Calculations on Cl substituting for S in Li2CuAsS4 [I-42m] (1 in 20) with MACE-MPA-0 (machine-learned potential) yield a substitution energy of -1.01 eV. Calculations on silicon on the gallium site (Si_Ga) in GaInLi2Se4 [I-4] (substituted fraction x = 1/5) with HSE06 yield a substitution energy of 2.45 eV. Calculations on Mg5CdY8Ag2 [I4/mmm] with r2SCAN yield a computed band gap of 0.00 eV. Calculations on AlGaSe3 [Cmc2_1] with TASK (remark: doubtful) yield an electron effective mass of 0.43 m_e. Calculations on the InAgPtSc (110) surface [F-43m] (9.3 Å thin film) with PBEsol yield a work function of 4.18 eV. Calculations on the (001) surface of MgCd4O5 [I4/m] (9.2 Å film) with HSE06 yield a surface energy of 0.64 J/m2. Calculations on the FeCuCa2O3S (100) surface [P4/nmm] (7.5 Å thin film) with HSE06 yield a largest spin moment on one atom of 4.009 μB. Calculations on Cr3Ta4C7 [R3] with r2SCAN yield a density of states within about 0.4 eV of the Fermi level of 0.262 states/eV per atom, a spin polarisation near the Fermi level of 11.99 % and a largest spin moment on one atom of 2.363 μB. With PBEsol, we obtain for neutral ruthenium on the aluminum site (Ru_Al) in AlCoRu [F-43m] (24 atoms per supercell, pure elements as reference) a formation energy of 1.84 eV. With r2SCAN, we obtain for calcium on the barium site (Ca_Ba) in scheelite-type WBaO4 [I4_1/a] (substituted fraction x = 1/4) a lattice constant a of 5.564 Å, a lattice constant c of 12.31 Å, a mean distance from the doped site to its 8 nearest neighbours of 2.601 Å and a change in volume per atom of -5.656 %. With HSE12, we obtain for the Cu2MgBa (11-20) surface [P6_3/mmc] (9.0 Å thin film) a computed band gap of 0.00 eV. With LDA, we obtain for manganese on the tantalum site (Mn_Ta) in TaTe4 [C2/c] (substituted fraction x = 1/6) (remark: doubtful: it includes the strain energy of another functional's geometry) a substitution energy of 1.87 eV. Calculations on a neutral arsenic monovacancy (V_As) in Ni2YCaAs2 [P-3m1] (24-site supercell) with LDA yield a density of states within about 0.4 eV of the Fermi level of 0.597 states/eV per atom. With HISS, we obtain for tetragonal AlNaH4 a computed smallest direct gap of 6.512 eV. Calculations on Mg3RuPd2InGe2 [Amm2] with PBEsol yield a longitudinal speed of sound in a polycrystal of 4.717 km/s, a transverse speed of sound in a polycrystal of 2.373 km/s and an elastic Debye temperature of 310.5 K. With SG4, we obtain for the SnPb2S2Te (11-20) surface [P-3m1] (4.3 Å thin film) an electron affinity of 3.19 eV. With r2SCAN, we obtain for Mo8Ti [I4/mmm] a lattice constant a of 9.453 Å, a lattice constant c of 3.149 Å, a density of 9.623 g/cm³, a mean distance to the nearest neighbour of 2.710 Å and a shortest distance between two atoms of 2.684 Å. Calculations on K3RbCdP2 [R3m] with r2SCAN+D3(BJ) (remark: doubtful: it includes the strain energy of another functional's geometry) yield a formation energy of -0.45 eV/atom. With r2SCAN, we obtain for lithium on the magnesium site (Li_Mg) (site 5 of 5) in CoMg15 [P-6m2] (substituted fraction x = 1/45) (remark: doubtful) a net spin moment of the cell of 5.436 μB. Calculations on the CdAuRbS2 (001) surface [Pcca] (3.5 Å thin film) with PET-MAD-S 1.6 (machine-learned potential) yield a surface energy of 0.32 J/m2. With LDA, we obtain for LiNbIrAl [F-43m] a computed gap between filled and empty levels of 0.018 eV. Calculations on neutral vanadium on the rhodium site in RhV3Hf2 [R-3m] (24-site supercell) with HSE06 yield a density of states within about 0.4 eV of the Fermi level of 0.925 states/eV per atom. Calculations on neutral tin on the tellurium site (Sn_Te) (next to 3 Sn) in MoSnTe4 [P-6m2] (24 atoms per supercell, pure elements as reference) with r2SCAN+rVV10 (remark: doubtful) yield a formation energy of -0.20 eV. With LDA, we obtain for Cu2LiKCl4 [I222] a transverse speed of sound in a polycrystal of 1.555 km/s and an elastic Debye temperature of 188.6 K. With PBEsol, we obtain for Cd3SSeTe [P6_3mc] a computed gap between filled and empty levels of 0.022 eV. Calculations on neutral silicon on the cobalt site (Si_Co) (next to 2 Si and 6 V) in CoVSi [R-3m] (24-site supercell) with PBEsol yield a computed gap between filled and empty levels of 0.000 eV. With PBEsol+U, we obtain for PrSF [P4/nmm] a magnetic moment of 0.67 μB/atom. Calculations on Al2ZnMgIr4 [I4/mmm] with PBEsol yield a longitudinal speed of sound in a polycrystal of 5.264 km/s, a transverse speed of sound in a polycrystal of 2.941 km/s and an elastic Debye temperature of 408.4 K. Calculations on Al2CaSe4 [I422] with WC (remark: doubtful: it includes the strain energy of another functional's geometry) yield a formation energy of -1.18 eV/atom. With HSE06, we obtain for the BiSn2Au3 (010) surface [P2_1/m] (8.4 Å thin film) a work function of 4.21 eV. With SevenNet-0 (machine-learned potential), we obtain for neutral copper on the nickel site (Cu_Ni) (next to 4 Co and 8 Ni) in CuNi6Co [P4/mmm] (32 atoms per supercell, pure elements as reference) a formation energy of 0.08 eV. Calculations on tellurium on the arsenic site (Te_As) (site 7 of 7) in Ga2In5As7 [P1] (substituted fraction x = 1/14) with r2SCAN+D3(BJ)-ATM (remark: doubtful) yield a substitution energy of 0.63 eV.